Computed values

crystal	symmetry	system	method	remark	result
ordered Mg0.8Cd0.2Se	Cmc2_1, #36	(010) surface plane	r²SCAN+rVV10	-	surface energy 0.53 J m-2
Ti3PdAl4	P4/mmm	-	r2SCAN meta-GGA	-	E_form -0.56 eV per atom
Mn3Co4Al	I4/mmm	-	r²SCAN+rVV10	-	shear modulus G 129 GPa; Young's modulus 322 GPa
Mn2FeAl3	C2/m	no spin	r2SCAN meta-GGA	-	cell volume per atom 12.1 Å^3/atom
Na2Ba6Nb2O9(PO4)2	P-3m1, #164	-	HSE06 hybrid DFT	-	calculated smallest valence-to-conduction band separation at the same k-point 4.75 eV; calculated band gap with SOC 4.74 eV; ρ 5.39 g cm⁻³; signed distance to the hull of all other phases (positive above) -27 meV atom⁻¹
Mg2Zn2Te3Se	C2, #5	-	the study of doping limits (r²SCAN+rVV10, against HSE06's band edges)	-	n-type pinning energy below the CBM 0.255 eV; p-type doping limit above the VBM 0.02 eV
Zr2TcAl3	P6_3/mmc, #194	(20-21) surface plane	r2SCAN meta-GGA	-	surface energy 1.96 J m-2
Hf3Co8Ga	R3m	(0001) surface	r2SCAN meta-GGA	on the Ga side of (0001), with the saddle 0.12 eV below the gas	DFT-r2SCAN reaction barrier for H2O dissociation starting from the free molecule and clean surface 0.00 eV
As2Te2S	R-3m, #166	-	a fit to the RPA's screening (on r²SCAN's bands)	-	inverse screening radius 1.26 Å⁻¹
Ba2Sc2O5	Pbam	-	HSE06 hybrid DFT	-	calculated smallest valence-to-conduction band separation at the same k-point 4.34 eV
Sr16CrSi7O32	P1, #1	-	r²SCAN0	the magnetic order is undecided	max. atomic moment 1.49 μ_B; saturation magnetization 0.03 T
GdNi5	P6/mmm, #191	(10-11) surface plane	r2SCAN meta-GGA	-	surface energy 2.14 J m-2
A15 Cr	-	dilute solid solution of mercury	r2SCAN meta-GGA	-	misfit volume of substitutional mercury on the chromium sublattice 7.7 Å^3
Ni2VTe3	P2_1/m, #11	-	r2SCAN meta-GGA	-	cell volume per atom 23.1 Å^3/atom
Sc3ZnN	Pm-3m, #221	(110) surface plane	r2SCAN meta-GGA	-	surface energy 1.72 J m-2
half-Heusler ZrNiPb	-	-	r²SCAN+rVV10	-	cell volume per atom 19.6 Å^3/atom
Sc12Co6In	Im-3, #204	(310) surface plane	r2SCAN meta-GGA	-	vacuum work function 3.52 eV
Hf2Se3	Cc, #9	-	r²SCAN+rVV10	-	bulk modulus B 79 GPa
InGeS3	P-31m, #162	-	G0W0@r²SCAN (with r²SCAN's spin-orbit coupling added)	-	calculated lowest direct G₀W₀ quasiparticle gap including SOC 2.81 eV; calculated offset of the smallest direct gap above the band gap in G0W0 with SOC 0.64 eV
Ga7AlAs8	F-43m	-	HSE06+D3	-	cell volume per atom 22.1 Å^3/atom
ordered ZnTe0.5S0.5	Pna2_1, #33	-	r²SCAN+rVV10	-	bulk modulus B 64 GPa
Ag2BeSiTe4	I-4, #82	-	r²SCAN+rVV10	-	E_form -0.17 eV per atom
InGaAsP	R3m, #160	-	r2SCAN meta-GGA	-	cell volume per atom 24.3 Å^3/atom
ordered Mg0.75Zn0.25S	Pmn2_1, #31	-	r2SCAN meta-GGA	-	cell volume per atom 21.9 Å^3/atom